Simulation summary

## Ti3GaC [Cmcm], (011) surface
GGA-PBEsol results
surface energy σ: 2.2 J m⁻²

## (110)-oriented tetragonal Nb3Ga2 surface [P4/mbm, no. 127]
r²SCAN results
surface energy σ: 2.6 J m⁻²

## (13-41)-oriented rhombohedral Li4Pd3Ga surface [R-3m, no. 166]
r²SCAN results
surface energy σ: 1.1 J m⁻²

## (021)-oriented monoclinic Li3GdBr6 surface [C2, no. 5]
r2SCAN+rVV10 results
surface energy σ: 0.3 J m⁻²

## (112)-oriented tetragonal ScCu3 surface [I4/mmm, no. 139]
r²SCAN results
surface energy σ: 1.4 J m⁻²

## SrGaP [Pnma], (101) surface
r²SCAN results
surface energy σ: 0.1 J m⁻²

## (10-10)-oriented trigonal ZnAl2 surface [P-3m1, no. 164]
r²SCAN results
surface energy σ: 0.9 J m⁻²

## (102)-oriented tetragonal Al4SnSb2Te surface [I-42m, no. 121]
r2SCAN+rVV10 results
surface energy σ: 0.7 J m⁻²